DFT results

[Ge(C<sub>2</sub>H<sub>4</sub>NO<sub>2</sub>)(OH)<sub>5</sub>]²⁻(aq), octahedral, singlet, ligand bound by 1 amine N; ligand, in any protonation state: glycinate; B3LYP-D4/C-PCM with 12 explicit outer waters; mean bond length from Ge to the ligand's amine N: 2.119 Å; mean bond length from Ge to hydroxide: 1.901 Å; number of hydrogen bonds donated to the outer waters: 4; number of hydrogen bonds accepted from the outer waters: 11